an O vacancy near the interface of amorphous SiO2 on amorphous InGaZnO4 (model 2), 1.8 Å into the amorphous SiO2 from interface 1, total charge +1, reaction: among the atoms of Si-H-Si, a step that breaks In-O, In-O, Zn-O, O-Si and Si-H and forms In-O, In-O, Si-Si and O-H by HISS + transition-state theory with a kT/h prefactor (remark: one path at one site in one model; a more direct path may be much lower; more than one step, with one saddle converged; the products have a lower arrangement; not checked against measurements) → log10 k_−1 (k_−1 in s⁻¹, reverse step, ZPE-corrected) at 125 °C -7.4, log10 k_−1 (k_−1 in s⁻¹, reverse step, ZPE-corrected) at 400 °C 1.1
V_O near the a-HfO₂/a-InGa₃Zn₂O₈ interface, 1.0 Å into the amorphous HfO2 from interface 1, total charge 0, reaction: the O vacancy + H2 → 2 H on its cations by r2SCAN+rVV10 + transition-state theory with a kT/h prefactor (remark: one path at one site in one model; the H2 is bound to the site; not checked against measurements) → log10 k_−1 (k_−1 in s⁻¹, reverse step, ZPE-corrected) at 125 °C -6.4, log10 k_−1 (k_−1 in s⁻¹, reverse step, ZPE-corrected) at 400 °C 1.7
near-interface As dangling-bond trap with Al, Ga and In back bonds (one of each) for Al₂O₃ on As-terminated In₀.₅Ga₀.₅As(001), 1.1 Å into the In0.5Ga0.5As from interface 1, the upper As-terminated (001) face of In0.5Ga0.5As against Al2O3, total charge 0, reaction: among the atoms of As• + HF, a step that breaks F-H and forms As-H by LC-ωPBE + transition-state theory with a kT/h prefactor (remark: one path at one site in one model; a more direct path may be much lower; not checked against measurements) → log10 k_−1 (k_−1 in s⁻¹, reverse step, ZPE-corrected) at 125 °C 1.7, log10 k_−1 (k_−1 in s⁻¹, reverse step, ZPE-corrected) at 400 °C 6.5
a regular Si-Si bond near the interface of SiO2 on Si(001) (model 3), 1.6 Å into the Si from interface 1, total charge 0, reaction: Si-Si + H2 → Si-H + H-Si by RPBE + transition-state theory with a kT/h prefactor (remark: one path at one site in one model; not checked against measurements) → log10 k_−1 (k_−1 in s⁻¹, reverse step, ZPE-corrected) at 125 °C -3.5, log10 k_−1 (k_−1 in s⁻¹, reverse step, ZPE-corrected) at 400 °C 3.4
near-interface Si dangling bond (back bonds: 2 Si, 1 O) in a HfO₂/SiO₂/Si(001) stack, 0.5 Å into the Si from interface 4, the lower (001) face of Si against SiO2, total charge 0, reaction: Si-H + H2O → Si-OH + H2 by r2SCAN+rVV10 + transition-state theory with a kT/h prefactor (remark: one path at one site in one model; more than one step, with one saddle converged; the products have a lower arrangement; not checked against measurements) → log10 k_−1 (k_−1 in s⁻¹, reverse step, ZPE-corrected) at 125 °C -4.5, log10 k_−1 (k_−1 in s⁻¹, reverse step, ZPE-corrected) at 400 °C 2.9
Ge-centred dangling bond with Si₂Ge back-bonds near the SiO₂/Si₀.₇₅Ge₀.₂₅(001) interface with Si₀.₇₅Ge₀.₂₅ at its own relaxed lattice constant, 0.9 Å into the Si0.75Ge0.25 from interface 1, total charge +1, reaction: Ge-H + H on an anion → bare Ge + H2 by r2SCAN + transition-state theory with a kT/h prefactor (remark: one path at one site in one model; the same calculation in HSE06 missed its lab check) → log10 k_−1 (k_−1 in s⁻¹, reverse step, ZPE-corrected) at 125 °C 7.0, log10 k_−1 (k_−1 in s⁻¹, reverse step, ZPE-corrected) at 400 °C 9.7
Si(001)/Si₄O₅N₂ interface, Si dangling bond (backed by three Si, a centre of the Pb family) near the interface, 0.9 Å into the Si from interface 1, total charge 0, reaction: Si-H + HF → Si-F + H2 by HSE06 + transition-state theory with a kT/h prefactor (remark: one path at one site in one model; not checked against measurements) → log10 k_−1 (k_−1 in s⁻¹, reverse step, ZPE-corrected) at 125 °C -11.4, log10 k_−1 (k_−1 in s⁻¹, reverse step, ZPE-corrected) at 400 °C -1.3
N DB with two Si back bonds near the Si₃N₄/Al₀.₂₅Ga₀.₇₅N interfaces on the polar faces, 5.5 Å into the amorphous Si3N4 from interface 1, the metal face, (0001), of Al0.25Ga0.75N against Si3N4, total charge 0, reaction: N• + H2 → N-H + H by RPBE + transition-state theory with a kT/h prefactor (remark: one path at one site in one model; the released atom ends up bonded, not free; not checked against measurements) → log10 k_−1 (k_−1 in s⁻¹, reverse step, ZPE-corrected) at 125 °C 0.7, log10 k_−1 (k_−1 in s⁻¹, reverse step, ZPE-corrected) at 400 °C 5.9
O vacancy near the interface of m-HfO₂(001) on a-SiO₂, 2.2 Å into the amorphous SiO2 from interface 1, total charge 0, reaction: among the atoms of Si-Si + a free H atom, a step that breaks Si-Si and Si-O and forms Si-H by RPBE + transition-state theory with a kT/h prefactor (remark: one path at one site in one model; a more direct path may be much lower; not checked against measurements) → log10 k_−1 (k_−1 in s⁻¹, reverse step, ZPE-corrected) at 125 °C -0.1, log10 k_−1 (k_−1 in s⁻¹, reverse step, ZPE-corrected) at 400 °C 5.4
Ge-centred dangling bond with Si₂Ge back-bonds near the SiO₂/Si₀.₂₅Ge₀.₇₅(001) interface with Si₀.₂₅Ge₀.₇₅ at its own relaxed lattice constant, 0.9 Å into the Si0.25Ge0.75 from interface 1, total charge +1, reaction: Ge-H + H on an anion → bare Ge + H2 by r2SCAN + transition-state theory with a kT/h prefactor (remark: one path at one site in one model; the same calculation in HSE06 missed its lab check) → log10 k_−1 (k_−1 in s⁻¹, reverse step, ZPE-corrected) at 125 °C 6.2, log10 k_−1 (k_−1 in s⁻¹, reverse step, ZPE-corrected) at 400 °C 9.2
Ge dangling bond back-bonded to two Ge and one O near the Al₂O₃/Ge(001) interface, 0.3 Å into the Ge from interface 2, the lower (001) face of Ge against Al2O3, total charge 0, reaction: Ge• + H2 → Ge-H + H by r2SCAN + transition-state theory with a kT/h prefactor (remark: one path at one site in one model; the released atom ends up bonded, not free; an end point may not be fully relaxed; more than one step, with one saddle converged; not checked against measurements) → log10 k_−1 (k_−1 in s⁻¹, reverse step, ZPE-corrected) at 125 °C 5.7, log10 k_−1 (k_−1 in s⁻¹, reverse step, ZPE-corrected) at 400 °C 8.9
C dangling bond (three Si back bonds) near the interface of SiO₂ with the polar faces of 4H-SiC, 0.8 Å into the 4H-SiC from interface 2, the C face, (000-1), of 4H-SiC against SiO2, total charge +1, reaction: C-H + H in a bond of the channel → bare C + H2 by HISS + transition-state theory with a kT/h prefactor (remark: one path at one site in one model; an end point may not be fully relaxed; more than one step, with one saddle converged; the same calculation in HSE06 missed its lab check) → log10 k_−1 (k_−1 in s⁻¹, reverse step, ZPE-corrected) at 125 °C 7.3, log10 k_−1 (k_−1 in s⁻¹, reverse step, ZPE-corrected) at 400 °C 9.8
threefold-coordinated N with a dangling bond (bonded to three Ga) near Si₃N₄/GaN interfaces on polar GaN faces, 0.8 Å into the GaN from interface 2, the N face, (000-1), of GaN against Si3N4, total charge 0, reaction: N-H + H′2 → N-H′ + HH′ by HSE06 + transition-state theory with a kT/h prefactor (remark: one path at one site in one model; an end point may not be fully relaxed; more than one step, with one saddle converged; not checked against measurements) → log10 k_−1 (k_−1 in s⁻¹, reverse step, ZPE-corrected) at 125 °C 4.0, log10 k_−1 (k_−1 in s⁻¹, reverse step, ZPE-corrected) at 400 °C 7.8